Simulation summary

Formula, Space group, System, Method, Remark, Result
CeZnAsN, "P4/nmm, #129", -, r²SCAN+rVV10, -, net magnetic moment 0.00 μB per atom
Cs5Rb10Cu15SbO4(AsO4)9, "Cm, #8", Vac_O center, "the study of a defect (r²SCAN, against HSE06's band edges)", -, mid-gap formation energy of an O vacancy at the oxygen-poor limit -0.44 eV
W-Os-Ir compound W14Os3Ir15, "Pm, #6", -, RPBE, −0.01 eV on another face, adsorption energy of N less that of O by RPBE -0.27 eV
K2B3C3, "P321, #150", -, r²SCAN+rVV10, -, density 1.35 g/cm³; cohesive energy 5.40 eV/atom; states at Fermi level 0.458 per eV per atom